Task: estimate the r2SCAN+rVV10 result for a sheet of ordered GeSe0.5Te0.5 [#26] (2-layer slab).
Answer: mean distance to the closest neighbouring atom 2.613 Å and vertical distance between the top and bottom atoms 8.840 Å

Task: estimate the GGA-PBEsol result for Zn substituting for Ga in GaAl3N4 [Cc] (1 in 4) (remark: doubtful: the moment doesn't fit the electron count, so bands are partly filled on this k-mesh).
Answer: net spin magnetization integrated over the cell 0.628 Bohr magnetons and largest single-site spin moment (m_max) 0.127 Bohr magnetons

Q: What does EV93 give for Ag2SiTe3 [#14] (remark: doubtful)?
A: The hole effective mass m_h* harmonically averaged over directions is 0.622 m_e.

Q: What does HSE06 hybrid DFT give for the (10-10) surface of Sc3RhNi2Sn3 [P-62m] (6.3 Å film)?
A: The mean density of states in a window of roughly ±0.2 eV centred on E_F is 0.452 states/eV per atom.